Computed values

According to hybrid DFT (HSE06), near-interface oxygen vacancy in a-Al2O3/a-InGaZn4O7 (1.9 Å into the amorphous Al2O3 from interface 1, total charge +2, reaction: H in the O vacancy + H on a nearby anion → the vacancy + H2) (remark: one path at one site in one model; not checked against measurements) has a reverse barrier of 0.52 eV. At the r2SCAN-D4//ωB97X-D3(BJ) level, the gas-phase dissociative electron attachment e⁻ + TaCl(NH2) → Ta(NH2)⁻ + Cl (remark: not checked against measurements; a ground state's spin is unsure) shows a thermodynamic threshold energy at 0 K of 4.89 eV. According to HSE06 (relaxed in HSE06), Cl_O in amorphous In-Ga-Zn-O (In:Ga:Zn = 2:1:2) (O site originally coordinated by Zn (1.98 Å) and two In (2.08, 2.09 Å), EF at the CBM, referenced to ½Cl2 and ½O2) (remark: a learned potential made the glass; not checked against measurements; one site in one model) has an E^f (q = +1) of 1.25 eV. According to rev-vdW-DF2, the reaction H2O* + O* → 2 OH* on Rh(111) (remark: not checked against measurements) has a reaction energy with each species adsorbed separately of 0.26 eV. According to rev-vdW-DF2 on r2SCAN+rVV10 geometries, one Xe atom in hydrogenated amorphous SiCN with 39 atomic percent hydrogen (simulated as Si36N22C28H54) (min.-energy site, 1 cell, d(center–nearest atom) = 2.69 Å in pristine glass, min. contact d(Xe···H) = 2.78 Å) (remark: not checked against measurements; the glass is a bond-switching model) has a solution energy E_sol (gas-phase reference, negative = bound) of -0.18 eV. At the DD-RSH-CAM level, interstitial Mg (Mg_i) in α-arsenic tritelluride (remark: a lower state may be missing; the guest may have taken a host atom's site; spin-orbit coupling matters here, and is left out; this method missed its lab check) shows a (+2/0) defect level above the top of the valence band of 0.60 eV and a (+2/0) defect level below the bottom of the conduction band of 0.01 eV. At the transition-state theory on rev-vdW-DF2//r2SCAN+rVV10 level, the reaction pyridine → C5H4N* + H* (by C-H scission) on amorphous WO3 with 4.1 OH per nm² (a model of tungsten's native oxide) (1.46 nm² cell, gas at 10 Pa) (remark: this method missed its lab check on sticking probabilities; a lower path may exist; one patch of a glass that a learned potential made; with estimated vibrations) shows a log10 of the first-order rate constant for reaction of the adsorbed species, in s⁻¹, at 250 °C of -11.2. According to r2SCAN+rVV10, zinc blende AlN with Zn on 12.5% of the cation sites and Si on 12.5% of the cation sites (stress-free, one quasi-random Al36Zn6Si6N48 cell) has an effective number of nearest neighbors of N of 3.8 and an average bond distance of N to its bonded neighbors of 1.873 Å.